Calculated properties

K2GeSe4 in P2_1/c was studied in r²SCAN+rVV10, where its mean Bader charge (K) equals 0.82 e, its mean Bader charge (Ge) equals 1.00 e and its mean Bader charge (Se) equals -0.66 e.

C11H13N2O2PS in P-1 was studied in r²SCAN+rVV10, where its volume equals 10 Å³ per atom.

Within r²SCAN+rVV10, Y6Si2SbSe3 in C2/m is found to have a reflectance (450 nm) of 33 %, a reflectance (550 nm) of 33 %, a reflectance (633 nm) of 37 % and a reflectance (650 nm) of 37 %.

Ni3Ge in Pmmn was studied in r2SCAN, where its electrons per atom (filled shells, Ni 3d) equals 8.9, its band centre from the Fermi level (filled shells, Ni 3d) equals -1.99 eV, its electrons per atom (filled shells, Ge 4s) equals 1.4, its band centre from the Fermi level (filled shells, Ge 4s) equals -10.18 eV, its electrons per atom (filled shells, Ge 4p) equals 3.2 and its band centre from the Fermi level (filled shells, Ge 4p) equals -4.90 eV.

Within r2SCAN, Al3Cu2CoZr2Hf in Amm2 is found to have an elastic constant (C11) of 193 GPa, an elastic constant (C12) of 118 GPa, an elastic constant (C13) of 107 GPa, an elastic constant (C22) of 215 GPa, an elastic constant (C23) of 92.7 GPa and an elastic constant (C33) of 221 GPa.

C26H22Br2N2O2 in P-1 was studied in r²SCAN+rVV10, where its field gradient Vzz (O) equals 15.1 ×10²¹ V/m², its field gradient's asymmetry (O) equals 0.50, its quadrupole coupling size (O) equals 9.35 MHz, its highest NQR line (O) equals 2.69 MHz, its field gradient Vzz (N) equals -3.23 ×10²¹ V/m² and its field gradient's asymmetry (N) equals 0.42.

SnDy3C in Pm-3m was studied in r2SCAN, where its volume equals 23 Å³ per atom.

Within r2SCAN, AlIrRuHf in F-43m is found to have an energy above hull of 0.0 meV/atom, a cohesive energy of 6.89 eV/atom, a density of 13.58 g/cm³ and a formation energy with spin-orbit coupling of -1.042 eV/atom.

Co8LaSi5 in I4/mcm was studied in r2SCAN, where its formation energy equals -0.4 eV per atom.

Within r²SCAN shifted to the HSE06 gap with spin–orbit coupling, Sc2PoS2 in Immm is found to have a refractive index at 589 nm (along a) of 3.92, a refractive index at 589 nm (along b) of 3.18 and a refractive index at 589 nm (along c) of 3.62.

TcSnF6 in R-3 was studied in r2SCAN, where its distance to the next valence band of its spin equals 0.21 eV.

Within r2SCAN, HfRhSi in Pnma is found to have a mean Bader charge (Hf) of 1.68 e, a mean Bader charge (Rh) of -1.27 e and a mean Bader charge (Si) of -0.41 e.